{"compound": "β-Si3N4(0001) with 6.0 OH and 6.0 NH per nm², carrying the product of O-H* + Ru(EtCp)(dmpd) → O-Ru(EtCp)* + Hdmpd", "system": "reaction Ru(EtCp)* + H2 → RuH* + EtCpH, 1.50 nm² supercell", "method": "r2SCAN+rVV10", "remark": "not checked against measurements; a lower path may exist; includes a rearrangement of the surface; the reference surface relaxed to a lower form; the slab has a lower form", "activation energy from the adsorbed state [eV]": 1.47}
{"compound": "adsorbate-free amorphous HfO2", "system": "reaction HfCp(NMe2)3 → Hf(C5H5)(NMe2)2* + NMe2* (HfCp(NMe2)3 = (cyclopentadienyl)tris(dimethylamido)hafnium), 1.19 nm² supercell", "method": "optB88-vdW//r2SCAN+rVV10", "remark": "r2SCAN+rVV10 missed its lab check on barriers; crowded by its periodic images; one patch of a glass that a learned potential made", "activation energy from the adsorbed state [eV]": 0.24}
{"compound": "bare cubic TaN(100), distorted", "system": "reaction [C4H9O3P]H* + MoCl5 → [C4H9O3P]MoCl4* + HCl at a full inhibitor layer of butylphosphonic acid (bound by BuPO3H2 → PC4H10O3* + ½ H2; 5.2 per nm²), less one molecule per cell,, 1.54 nm² cell", "method": "r2SCAN+rVV10", "remark": "not checked against measurements; a structure isn't fully relaxed; from a constrained structure, not a true saddle; the adsorbed precursor is ionized, so this holds only at about one per cell; the ideal slab's distortion is peculiar to this cell; the reference layer relaxed to a lower form; the true top may be higher", "activation energy from the adsorbed state [eV]": 2.36}
{"compound": "methylated amorphous SiO2 (a model of SiOCH), with 2.8 Si-CH3 and 1.4 OH per nm², carrying the product of O-H* + Mo(cht)(CO)3 → O-Mo(CO)3(cht·H)*", "system": "reaction Mo(CO)3(cht·H)* + H2 → Mo(CO)2(cht·H)(H2)* + CO, 1.45 nm² cell", "method": "optB88-vdW//r2SCAN+rVV10", "remark": "not checked against measurements; an unconfirmed saddle; one patch of a glass that a learned potential made; the ligand could probably leave far faster unaided; the precursor's own reaction is doubtful; the slab may have a lower form", "activation energy from the adsorbed state [eV]": 0.88, "transition-state energy relative to the separated reactants [eV]": 0.77}